DFT (r2SCAN) predicts that CaLaAg (#189) has a Ca-3d N(E_F) per eV per Ca atom of 0.51, a La-5d N(E_F) per eV per La atom of 1.75, a La-4f N(E_F) per eV per La atom of 0.15 and an Ag-4d N(E_F) per eV per Ag atom of 0.031.
DFT (r2SCAN) predicts that NiRhP (P4/nmm) has a Ni-3d N(E_F) per eV per Ni atom of 0.12, a Rh-4d N(E_F) per eV per Rh atom of 0.12 and a P-3p N(E_F) per eV per P atom of 0.082.